crystal  symmetry  system  functional  remark  result  measured
Ni$_2$Si  Pnma  -  r2SCAN meta-GGA  -  bulk modulus 215 GPa  bulk modulus = 147 GPa (orthorhombic Pbnm, x-ray diffraction)
NbCu$_3$Po$_4$  P$\bar{4}$3m  (211) surface plane  r²SCAN+rVV10  may be polar  surface energy 0.70 J/m²  -
RbNaNi$_2$Rh$_2$AlSi$_3$  P4mm  -  RPA on RPBE's orbitals, for r²SCAN+rVV10's lowest face  -  surface energy by the RPA 0.16 J/m²  -
orthorhombic LaYO3  Pnma  -  r2SCAN meta-GGA  -  net magnetic moment 0.00 μB per atom  -
Ag16Cd7Mn2Sn7Te24S6I2  Cm  -  r2SCAN meta-GGA  -  formation energy -0.30 eV per atom  -
Ti$_9$Fe$_4$Ir$_3$Bi$_2$  P4mm  -  r2SCAN meta-GGA  the magnetic order is undecided  largest atomic moment 2.79 μB; magnetisation 0.20 T; size of the spin polarisation at Fermi level 31 %; lead of parallel spins over the best other order 3 meV per magnetic atom  -
CoGaAl$_2$O$_6$  Cm  F$_{\mathrm{i}}$ defect  the study of a defect (r²SCAN, against HSE06's band edges, with one trapped carrier's self-interaction removed)  -  defect's formation energy in mid-gap, under the growth that favours it 2.31 eV; mid-gap cost of interstitial F from its element -0.49 eV  -
SrSn3Nb8O24  P1  -  r2SCAN meta-GGA  -  net magnetic moment 0.00 μB per atom  -